Simulation summary

DFT (r2SCAN) run on Fe1 Ni2 in Cmmm, (311) face finished: vacuum work function = 4.98 eV
DFT (r2SCAN) run on B2 C1 Mg1 in Cmcm, (001) face finished: vacuum work function = 3.00 eV
r2SCAN+rVV10 run on O4 Ti1 W1 in Cmcm, (021) face finished: vacuum work function = 5.15 eV
DFT-PBEsol run on Hf3 O1 in P-31m, (0001) face finished: vacuum work function = 3.89 eV
DFT (r2SCAN) run on TaGe2 in P6222, (0001) surface finished: vacuum work function = 4.43 eV
DFT (r2SCAN) run on Al2 Co1 Ga1 in Cmcm, (010) face finished: vacuum work function = 4.55 eV
r2SCAN+rVV10 run on As3 Ba2 In2 Pt1 in P-6m2, (11-20) face finished: vacuum work function = 3.64 eV
DFT (r2SCAN) run on Ca1 Co2 Zn2 in I4/mmm, (213) face finished: vacuum work function = 3.33 eV
DFT-PBEsol run on HfZn2Al in P4/mmm, (110) surface finished: vacuum work function = 4.20 eV
r2SCAN+D4 run on Al2 C2 Sc1 in P-3m1, (0001) face finished: vacuum work function = 3.18 eV
DFT (r2SCAN) run on Ge4 Li4 Nd3 in Immm, (411) face finished: vacuum work function = 3.51 eV
DFT (r2SCAN) run on Ca1 Rh1 Sn2 in Cmcm, (170) face finished: vacuum work function = 3.39 eV
DFT (r2SCAN) run on LiMg2Ag in Fm-3m, (111) surface finished: vacuum work function = 3.14 eV
DFT (r2SCAN) run on Fe3 Ga1 Mn1 in P2₁/m, (10-3) face finished: vacuum work function = 4.44 eV
DFT (r2SCAN) run on Al4 Li5 in P-3m1, (01-11) face finished: vacuum work function = 3.14 eV
DFT (r2SCAN) run on B4 Cr2 Si1 Ti1 in Pmmm, (103) face finished: vacuum work function = 4.61 eV